DFT results

## monoclinic HfO2, La_Hf-H_i pair, charge +1, spin 1/2, about C1 symmetry, nucleus: Hf with 7 O at 2.00 to 2.32 Å, 2.1 Å from the atom with the most spin
HSE06 hybrid DFT results
remark: the isotropic part lacks core polarization
principal ¹⁷⁷Hf hyperfine value (smallest in size): -21.7 MHz
principal ¹⁷⁷Hf hyperfine value (middle in size): -24.0 MHz
principal ¹⁷⁷Hf hyperfine value (largest in size): -26.3 MHz